Simulation summary

According to HSE03, a neutral Al vacancy (next to 9 Al and 3 Cu) in CoCuAl3 (R3m) (35-atom cell) has a DOS near E_F (about ±0.4 eV) of 0.331 states/eV per atom, a spin polarisation in the vicinity of the Fermi level of -8.84 %, a M_tot per cell of 12.91 μ_B and a maximum spin magnetic moment on a single atom of 1.894 μ_B.
According to rev-vdW-DF2, Hf2ZrTaS8 (P2/m) has a DOS near E_F (about ±0.4 eV) of 0.279 states/eV per atom.
At the r2SCAN level, Mn_Al^× (12-fold site) in Mn2CoAl3 (P4/mmm) (supercell of 24 atoms) shows a DOS near E_F (about ±0.4 eV) of 0.494 states/eV per atom, a spin polarisation in the vicinity of the Fermi level of -35.79 %, a M_tot per cell of 25.55 μ_B and a maximum spin magnetic moment on a single atom of 3.662 μ_B.
According to vdW-DF-cx, TiRh3 (Pm-3m) has a DOS near E_F (about ±0.4 eV) of 0.895 states/eV per atom.
At the r2SCAN level, Pb_Sb in Y5Sb3 (P63/mcm) (on 1 of 12 sublattice sites) shows a DOS near E_F (about ±0.4 eV) of 0.719 states/eV per atom.
According to r2SCAN, a neutral Ge vacancy in BaPd2Ge (P63/mmc) (32-atom cell) has a DOS near E_F (about ±0.4 eV) of 0.529 states/eV per atom.
At the LDA level, Ru substituting for Al in Ti2AlC MAX phase (P63/mmc) (1 in 8) shows a DOS near E_F (about ±0.4 eV) of 0.564 states/eV per atom.
At the HISS level, Pb substituting for Ta in 2H-TaS2 (P63/mmc) (1 in 8) (remark: doubtful: the cells may differ in a second way, such as a distortion that only some of them made, so their differences needn't come from the stated change) shows a DOS near E_F (about ±0.4 eV) of 0.332 states/eV per atom.
According to GFN1-xTB (tight binding), Ag_Sn in SnTiNb2S8 (C2) (on 1 of 4 sublattice sites) has a DOS near E_F (about ±0.4 eV) of 0.869 states/eV per atom.
According to r2SCAN+D3(BJ)-ATM, Au_Pd (next to 4 Pd and 8 Pt) in IrPt4Pd3 (C2/m) (on 1 of 12 sublattice sites) has a DOS near E_F (about ±0.4 eV) of 1.359 states/eV per atom.
At the r2SCAN-L level, Si substituting for Ga (8-fold site) in Sr2Pt4PdGa3 (P-4m2) (1 in 12) shows a DOS near E_F (about ±0.4 eV) of 0.433 states/eV per atom.
According to r2SCAN, a neutral Au-on-Ni antisite (site 2 of 3) in Ni3Au3InSn5 (P3m1) (36-atom cell) has a DOS near E_F (about ±0.4 eV) of 0.407 states/eV per atom.
According to r2SCAN-L, Pt substituting for Ni in TiNi2Cu (P4/mmm) (6.25% Pt) has a DOS near E_F (about ±0.4 eV) of 0.525 states/eV per atom.
According to r2SCAN+SOC, P_S in a sheet of niobium disulfide (NbS2) (on 1 of 24 sublattice sites) has a DOS near E_F (about ±0.4 eV) of 0.344 states/eV per atom.
At the r2SCAN-L level, Ta3Fe (Pm-3n) shows a DOS near E_F (about ±0.4 eV) of 0.739 states/eV per atom.
At the r2SCAN+D3(BJ) level, CdSn7O8 (P4mm) shows a DOS near E_F (about ±0.4 eV) of 0.127 states/eV per atom.
At the SG4 level, Sr_i^× in SrRh6GeAs3 (P-6m2) (supercell of 33 atoms) shows a DOS near E_F (about ±0.4 eV) of 0.457 states/eV per atom.
According to PBEsol, Ru substituting for Co in Mn3Co (Pm-3m) (1 in 8) (remark: doubtful) has a DOS near E_F (about ±0.4 eV) of 1.399 states/eV per atom.
At the HSE06 level, Ga_Zn (6-fold site) in TaZn2 (P63/mmc) (4.17% Ga doping) (remark: doubtful: the average over energy may be far from the value at the Fermi level itself, and can even change the other way) shows a DOS near E_F (about ±0.4 eV) of 0.344 states/eV per atom.
According to BEEF-vdW, Sb_Se in Hf2TaS4Se2 (P-1) (on 1 of 8 sublattice sites) has a DOS near E_F (about ±0.4 eV) of 0.295 states/eV per atom.
At the r2SCAN level, a neutral Ta vacancy (site 1 of 2) in Ta3NiS6 (P6322) (40-atom cell) shows a DOS near E_F (about ±0.4 eV) of 0.324 states/eV per atom, a spin polarisation in the vicinity of the Fermi level of 5.07 %, a M_tot per cell of 6.415 μ_B and a maximum spin magnetic moment on a single atom of 1.187 μ_B.
According to r2SCAN, PtAuAg10 (Cm) has a DOS near E_F (about ±0.4 eV) of 0.271 states/eV per atom.
According to vdW-DF-C09, a neutral La vacancy in La2Ag3Cu2 (C2/m) (28-atom cell) has a DOS near E_F (about ±0.4 eV) of 0.583 states/eV per atom.
At the optB88-vdW level, Ir_Co in Hf3Co2Cu3 (P31m) (on 1 of 6 sublattice sites) shows a DOS near E_F (about ±0.4 eV) of 0.727 states/eV per atom.
According to r2SCAN, Al_Rh^× in LaRhPd2Al4 (R-3m) (supercell of 32 atoms) has a DOS near E_F (about ±0.4 eV) of 0.435 states/eV per atom.
At the r2SCAN level, a neutral B interstitial in Ba3Ti2InO9 (P-3m1) (30-atom cell) shows a DOS near E_F (about ±0.4 eV) of 0.032 states/eV per atom, a spin polarisation in the vicinity of the Fermi level of 31.58 %, a M_tot per cell of 1 μ_B and a maximum spin magnetic moment on a single atom of 0.465 μ_B.
According to TM, Bi substituting for Ge in IrNiGe2Si2 (R-3m) (1 in 8) has a DOS near E_F (about ±0.4 eV) of 0.311 states/eV per atom.
According to BEEF-vdW, Hf2TaAg (Ama2) has a DOS near E_F (about ±0.4 eV) of 0.807 states/eV per atom.
According to PBEsol, SrIrSi (P213) has a DOS near E_F (about ±0.4 eV) of 0.592 states/eV per atom.
According to PBEsol, Li substituting for Ni (next to 6 Fe, 2 Mn, 3 Ni and 1 Pt) in MnFe2PtNi2 (Pm) (25% Li) has a DOS near E_F (about ±0.4 eV) of 0.939 states/eV per atom, a spin polarisation in the vicinity of the Fermi level of -19.58 % and a maximum spin magnetic moment on a single atom of 3.237 μ_B.
At the PBEsol level, S substituting for C in Ni3C (R-3c) (1 in 8) shows a DOS near E_F (about ±0.4 eV) of 0.619 states/eV per atom.
At the HSE06 level, Zn_Ni in ZrNi2Si2 (I4/mmm) (on 1 of 10 sublattice sites) shows a DOS near E_F (about ±0.4 eV) of 0.340 states/eV per atom.